formula, symmetry, method, result
tetragonal ordered Hg₀.₂Zn₀.₈S, I-4m2, PET-MAD-S 1.6+D3(BJ) (machine-learned potential), Hill shear modulus 26.43 GPa; aggregate Young's modulus Y (VRH) 70.78 GPa; elastic stiffness c11 118.2 GPa; elastic stiffness c12 37.47 GPa; elastic stiffness c13 62.45 GPa; elastic stiffness c33 99.47 GPa
hexagonal ScCsTe₂, P6₃/mmc, PET-MAD-S 1.6 (machine-learned potential), Hill shear modulus 20.11 GPa; aggregate Young's modulus Y (VRH) 49.74 GPa; elastic stiffness c11 54.29 GPa; elastic stiffness c12 16.71 GPa; elastic stiffness c13 19.42 GPa; elastic stiffness c33 64.93 GPa
monoclinic Ag₂RbFrTeSe, C2/m, PET-MAD-S 1.6+D3(BJ) (machine-learned potential), Hill shear modulus 14.02 GPa; aggregate Young's modulus Y (VRH) 36.00 GPa; Γ-point frequency of the computational cell's topmost phonon branch 160.5 cm⁻¹; FrRbAg₂Te₂–FrRbAg₂Se₂ mixing energy (P-3m1 endmembers as reference) 6.294 meV/atom; Poisson's ratio (Voigt–Reuss–Hill average) 0.284; isotropic aggregate V_P 2.772 km/s
tetragonal GaYCu₂Se₄, I-42m, N12, Hill shear modulus 12.29 GPa; aggregate Young's modulus Y (VRH) 34.48 GPa; elastic stiffness c11 75.58 GPa; elastic stiffness c12 64.00 GPa; elastic stiffness c13 50.33 GPa
In3Ga4SbAs6, Cm, DFT-PBEsol, "Hill shear modulus 32.26 GPa; aggregate Young's modulus Y (VRH) 81.83 GPa; Poisson's ratio (Voigt–Reuss–Hill average) 0.268; Vickers hardness (empirical model) 4.872 GPa; isotropic aggregate V_P 4.299 km/s; speed of sound (shear waves, polycrystal) 2.419 km/s"
cubic Cs₂SCl₆, Fm-3m, PET-OMAD-S (machine-learned potential), Hill shear modulus 10.73 GPa; aggregate Young's modulus Y (VRH) 24.96 GPa; elastic stiffness c11 24.07 GPa; elastic stiffness c12 6.49 GPa; elastic stiffness c44 12.26 GPa; Poisson's ratio (Voigt–Reuss–Hill average) 0.163
triclinic ordered CsTaTe₀.₅S₀.₅Se₂, P1, PET-MAD-S 1.6 (machine-learned potential), "Hill shear modulus 11.11 GPa; aggregate Young's modulus Y (VRH) 26.77 GPa; Poisson's ratio (Voigt–Reuss–Hill average) 0.205; isotropic aggregate V_P 2.271 km/s; speed of sound (shear waves, polycrystal) 1.384 km/s; Debye temperature from elastic constants 144.0 K"
cubic RhNaCs₂Cl₆, Fm-3m, PET-OMat-S (machine-learned potential), Hill shear modulus 10.19 GPa; aggregate Young's modulus Y (VRH) 26.30 GPa; elastic stiffness c11 34.27 GPa; elastic stiffness c12 14.32 GPa; elastic stiffness c44 10.33 GPa; Poisson's ratio (Voigt–Reuss–Hill average) 0.291
rhombohedral Nb₂Ta₃TiN₆, R32, PET-OMat-S (machine-learned potential), Hill shear modulus 167.2 GPa; aggregate Young's modulus Y (VRH) 427.6 GPa; elastic stiffness c11 550.4 GPa; elastic stiffness c12 220.4 GPa; elastic stiffness c13 193.0 GPa; elastic stiffness c33 582.0 GPa
cubic InMo₃, Pm-3n, PET-OMat-S (machine-learned potential), Hill shear modulus 80.19 GPa; aggregate Young's modulus Y (VRH) 212.4 GPa; elastic stiffness c11 350.7 GPa; elastic stiffness c12 126.8 GPa; elastic stiffness c44 63.97 GPa; Poisson's ratio (Voigt–Reuss–Hill average) 0.324
monoclinic ZnHg₂STe₂, Cm, PET-MAD-S 1.6 (machine-learned potential), "Hill shear modulus 16.92 GPa; aggregate Young's modulus Y (VRH) 45.26 GPa; Poisson's ratio (Voigt–Reuss–Hill average) 0.338; isotropic aggregate V_P 3.133 km/s; speed of sound (shear waves, polycrystal) 1.550 km/s; Debye temperature from elastic constants 167.4 K"
triclinic In₂Bi₂SO₅, P1, MACE-MPA-0 (machine-learned potential), Hill shear modulus 30.22 GPa; aggregate Young's modulus Y (VRH) 80.55 GPa; Γ-point frequency of the computational cell's topmost phonon branch 501.5 cm⁻¹; BiInO₃–BiInS₃ mixing energy (R-3 endmembers as reference) 29.36 meV/atom; Poisson's ratio (Voigt–Reuss–Hill average) 0.333; isotropic aggregate V_P 4.006 km/s
tetragonal Al₂Zn₂Y, I4/mmm, PET-OMat-S (machine-learned potential), Hill shear modulus 43.84 GPa; aggregate Young's modulus Y (VRH) 111.1 GPa; elastic stiffness c11 118.8 GPa; elastic stiffness c12 56.31 GPa; elastic stiffness c13 60.25 GPa; elastic stiffness c33 126.1 GPa
hexagonal BiInCu, P6₃mc, PET-OMat-S (machine-learned potential), Hill shear modulus 14.15 GPa; aggregate Young's modulus Y (VRH) 38.86 GPa; elastic stiffness c11 71.30 GPa; elastic stiffness c12 44.85 GPa; elastic stiffness c13 42.63 GPa; elastic stiffness c33 60.23 GPa
filled β-cristobalite-type TaCsN₂, -, DFT (LDA), Hill shear modulus 31.85 GPa; aggregate Young's modulus Y (VRH) 87.47 GPa; elastic stiffness c11 141.8 GPa; elastic stiffness c12 101.4 GPa; elastic stiffness c44 43.23 GPa
NaGaSe2, R-3m, PET-OMAD-S (machine-learned potential), Hill shear modulus 24.30 GPa; aggregate Young's modulus Y (VRH) 61.96 GPa; elastic stiffness c11 87.27 GPa; elastic stiffness c12 42.57 GPa; elastic stiffness c13 21.53 GPa; elastic stiffness c33 73.44 GPa
WTeCl4, P-1, rVV10, Hill shear modulus 6.12 GPa; aggregate Young's modulus Y (VRH) 16.04 GPa; Poisson's ratio (Voigt–Reuss–Hill average) 0.311
tetragonal MgKRbGeO₄, I-4, DFT (LDA), Hill shear modulus 20.16 GPa; aggregate Young's modulus Y (VRH) 54.67 GPa; elastic stiffness c11 139.9 GPa; elastic stiffness c12 35.71 GPa; elastic stiffness c13 54.34 GPa; elastic stiffness c33 57.09 GPa
In4PBiSb2, R3m, PET-OMAD-S (machine-learned potential), Hill shear modulus 19.47 GPa; aggregate Young's modulus Y (VRH) 50.68 GPa; elastic stiffness c11 70.20 GPa; elastic stiffness c12 27.67 GPa; elastic stiffness c13 26.10 GPa; elastic stiffness c33 82.98 GPa
cubic TiMg₆O₈, Fm-3m, SevenNet-0 (machine-learned potential), Hill shear modulus 73.37 GPa; aggregate Young's modulus Y (VRH) 184.8 GPa; elastic stiffness c11 201.7 GPa; elastic stiffness c12 91.30 GPa; elastic stiffness c44 88.75 GPa; Poisson's ratio (Voigt–Reuss–Hill average) 0.260
orthorhombic aluminum orthoarsenate, Cmmm, PET-OMAD-S (machine-learned potential), "Hill shear modulus 139.6 GPa; aggregate Young's modulus Y (VRH) 344.9 GPa; Poisson's ratio (Voigt–Reuss–Hill average) 0.235; isotropic aggregate V_P 8.989 km/s; speed of sound (shear waves, polycrystal) 5.289 km/s; Debye temperature from elastic constants 832.9 K"
monoclinic HgZnMgO₃, P2/m, DFT-PBEsol, Hill shear modulus 27.83 GPa; aggregate Young's modulus Y (VRH) 77.96 GPa; Γ-point frequency of the computational cell's topmost phonon branch 675.5 cm⁻¹; Zn₂HgO₃–Mg₂HgO₃ mixing energy (R-3m endmembers as reference) -3.434 meV/atom; Poisson's ratio (Voigt–Reuss–Hill average) 0.401; isotropic aggregate V_P 4.611 km/s
monoclinic AlCdCuS₃, Cm, DFT-PBEsol, "Hill shear modulus 26.85 GPa; aggregate Young's modulus Y (VRH) 72.25 GPa; Poisson's ratio (Voigt–Reuss–Hill average) 0.345; isotropic aggregate V_P 5.254 km/s; speed of sound (shear waves, polycrystal) 2.553 km/s"
tetragonal SnGa₂Te, I-42d, PET-MAD-S 1.6 (machine-learned potential), Hill shear modulus 22.26 GPa; aggregate Young's modulus Y (VRH) 56.30 GPa; elastic stiffness c11 57.89 GPa; elastic stiffness c12 30.10 GPa; elastic stiffness c13 29.90 GPa; elastic stiffness c33 63.83 GPa
cubic CrMgBa₂O₆, Fm-3m, PET-MAD-S 1.6 (machine-learned potential), "Hill shear modulus 86.89 GPa; aggregate Young's modulus Y (VRH) 215.1 GPa; Poisson's ratio (Voigt–Reuss–Hill average) 0.238; isotropic aggregate V_P 6.510 km/s; speed of sound (shear waves, polycrystal) 3.818 km/s; Debye temperature from elastic constants 543.7 K"
Rb2NaAlH6, Fm-3m, SevenNet-0 (machine-learned potential), Hill shear modulus 13.11 GPa; aggregate Young's modulus Y (VRH) 33.06 GPa; elastic stiffness c11 36.34 GPa; elastic stiffness c12 16.34 GPa; elastic stiffness c44 15.72 GPa; Poisson's ratio (Voigt–Reuss–Hill average) 0.261
rhombohedral SrK₂GeCl₆, R3, MACE-MPA-0 (machine-learned potential), Hill shear modulus 9.08 GPa; aggregate Young's modulus Y (VRH) 24.00 GPa; elastic stiffness c11 36.96 GPa; elastic stiffness c12 18.71 GPa; elastic stiffness c13 17.04 GPa; elastic stiffness c33 26.43 GPa
monoclinic ordered PtSi₁.₅Ge₀.₅, Pm, MACE-MPA-0 (machine-learned potential), "Hill shear modulus 54.14 GPa; aggregate Young's modulus Y (VRH) 145.3 GPa; Γ-point frequency of the computational cell's topmost phonon branch 395.2 cm⁻¹; Poisson's ratio (Voigt–Reuss–Hill average) 0.342; isotropic aggregate V_P 4.991 km/s; speed of sound (shear waves, polycrystal) 2.447 km/s"
K2HgSe2, I4/mmm, PET-OMat-S (machine-learned potential), Hill shear modulus 4.71 GPa; aggregate Young's modulus Y (VRH) 12.65 GPa; elastic stiffness c11 21.79 GPa; elastic stiffness c12 10.34 GPa; elastic stiffness c13 5.72 GPa; elastic stiffness c33 33.58 GPa
tetragonal ordered InP₀.₆As₀.₄, I-4m2, PET-OMAD-S (machine-learned potential), Hill shear modulus 28.66 GPa; aggregate Young's modulus Y (VRH) 74.26 GPa; elastic stiffness c11 105.9 GPa; elastic stiffness c12 27.90 GPa; elastic stiffness c13 48.16 GPa; elastic stiffness c33 84.52 GPa
rhombohedral ordered HgS₀.₂₅Se₀.₂₅Te₀.₅, R3m, Stillinger-Weber (force field), Hill shear modulus 16.23 GPa; aggregate Young's modulus Y (VRH) 43.81 GPa; elastic stiffness c11 70.94 GPa; elastic stiffness c12 37.92 GPa; elastic stiffness c13 35.85 GPa; elastic stiffness c33 77.35 GPa
tetragonal Ag₂Cs₃Br, P4/mmm, rev-vdW-DF2, Hill shear modulus 7.70 GPa; aggregate Young's modulus Y (VRH) 18.73 GPa; elastic stiffness c11 20.19 GPa; elastic stiffness c12 6.04 GPa; elastic stiffness c13 6.30 GPa